Calculated properties

Al2Ge5O13 (C2/c), gap: G0W0, wavelength: 589, thickness: 500 by G₀W₀@r2SCAN => calculated E_g (G0W0, target gap for shifting the spectrum) 5.75 eV